First-principles data

Ba3HfZr2O9 (No. 164) by r2SCAN → electron effective mass 0.56 m_e
MnAs2O4 (No. 135) by r²SCAN+U → electron effective mass 1.10 m_e